First-principles data

barium bismuth fluoride (BaBiF$_6$) (space group Cmme) was studied in PBEsol, where its crystal density equals 5.92 g/cm^3 and its DOS at the Fermi level equals 0.38 per eV per atom.
Within r2SCAN, cerium zirconium arsenide (CeZrAs$_4$) (space group P4mm) is found to have a crystal density of 6.96 g/cm^3, an E$_{coh}$ of 4.49 eV/atom and a DOS at the Fermi level of 0.449 per eV per atom.
Within r2SCAN, calcium nickel germanide (CaNi$_4$Ge$_3$) (space group P4/mmm) is found to have a ΔH$_f$ of -0.39 eV/atom.
Within r2SCAN, magnesium tantalum oxide (Mg$_3$Ta$_6$O$_{11}$) (space group P$\bar{3}$m1) is found to have a ΔH$_f$ of -2.68 eV/atom.
Within PBE, Bi2Te3 (space group Pnma) is found to have a magnetic moment per atom of 0.00 μ_B/atom.
Within r2SCAN+rVV10, Cu$_2$MoI$_2$Cl$_3$ (space group Amm2) is found to have a V/N of 25.8 Å³/atom.
Within HSE06, Rb2ZnPdF6 (space group I4/m) is found to have a computed minimum direct band gap of 3.48 eV.
hexagonal MnNiGe was studied in r2SCAN, where its modulus of elasticity in shear equals 67 GPa and its modulus of elasticity equals 173 GPa.
Within r2SCAN, KRhIrSb2 (space group P4/nmm) is found to have a computed band gap of 0.00 eV.
Within r2SCAN+U, sodium nickel osmium oxide (Na$_2$NiOsO$_6$) (space group P2$_1$/c) is found to have a V/N of 10.8 Å³/atom.
FeVO$_3$(TeO$_3$) (space group Pm) was studied in PBE, where its crystal density equals 2.64 g/cm^3, its energy above the lowest-energy combination of other phases equals 62 meV atom⁻¹ and its E$_{coh}$ equals 5.05 eV/atom.
Within r2SCAN, Y6PtSb2 (space group P-62m) is found to have a V/N of 27.6 Å³/atom.
thallium mercury fluoride (TlHgF$_2$) (space group I4/mmm) was studied in Slack's formula on r2SCAN's elastic constants, where its κ$_L$ (Slack, 300 K) equals 0.7 W/m-K.
Within r2SCAN, K$_2$CN$_2$ (space group I4/mmm) is found to have a V/N of 24.3 Å³/atom.
nickel manganese iron fluoride (Ni$_2$Mn$_2$FeF$_{10}$) (space group P4$_2$/mnm) was studied in a study of an altermagnet's splitting in HSE06 (with r2SCAN+U's k-mesh correction) (remark: from a coarse k-mesh), where its average altermagnetic spin splitting (HSE06) equals 0.016 eV.
Cs2ZrF6 (space group P63mc) was studied in DD-r2SCANH with spin-orbit coupling, where its computed band gap equals 12.82 eV.